Calculated properties

r2SCAN+rVV10 gives N,H-codoped polar orthorhombic HfO2 (Pca2_1) with N on 1.56% and H on 1.56% of the anion sites (supercell of Hf32O62NH, σij = 0 for all components) an effective CN of H of 2.8 and an average bond length lav of H of 2.158 Å.
r2SCAN+rVV10 predicts that HfO2 in the centrosymmetric orthorhombic Pbcn structure with aluminum substituting for 3.12% of the cations and hydrogen for 1.56% of the anions (relaxed lattice parameters and positions (zero stress), one Hf31AlO63H SQS, no configurational averaging) has an effective CN of H of 2.6 and an average bond length lav of H of 2.175 Å.